When CeMg12 intermetallic (I4/mmm, no. 139) is calculated with DFT-r2SCAN, the density of states at the Fermi level is 0.40 per eV per atom.
We ran DFT-r2SCAN on La3Ag3In intermetallic (C2/m, no. 12) and found that its formation energy from the elements is -0.32 eV per atom.
When K2Sr3Mn2(P2O7)3 (P21, no. 4) is calculated with r2SCAN+U, the electron DOS mass mde is 0.55 m_0, the conduction band effective density of states Nc at room temperature is 1e+19 cm^-3, the spacing of the two lowest conduction bands in the spin channel of the CBM is 0.53 eV, the hole density-of-states effective mass is 12 m_0, the hole effective density of states (Nv) at room temperature is 1.1e+21 cm^-3 and the VB1–VB2 splitting in the spin channel of the VBM is 0.01 eV.
We ran DFT-r2SCAN on Sr5Pa5O18 (strontium protactinium oxide) (P-1, no. 2) and found that its net spin moment is 0.04 μ_B/atom.